DD-PBE0 on HSE06 geometries run on quartz (silicon(IV) oxide) [P3₂21, #154], Oᵢ-Oᵢ associate, charge 0, spin 1, about C1 symmetry, nucleus: O with 1 O at 1.20 Å, part of the defect, 1.2 Å from the atom with the most spin finished: isotropic ¹⁷O HFCC = -48.5 MHz, electron–nuclear dipolar coupling constant T for ¹⁷O (A∥ = A_iso + 2T) = 45.1 MHz, ¹⁷O quadrupolar coupling constant CQ = -8.81 MHz, net spin within the atom's Voronoi cell = 0.936 electrons
DFT (r2SCAN) run on 3C-SiC (F-43m) at a substitutional Te doping level of 7.6×10²⁰/cm³ (1.56% of C sites), neutral dopants arranged periodically, fixed undoped r2SCAN cell, without spin-orbit interaction (remark: not checked against measurements) finished: height of the Fermi level above the conduction band bottom in the undoped crystal with the same free-electron density and a uniform neutralising background = 0.644 eV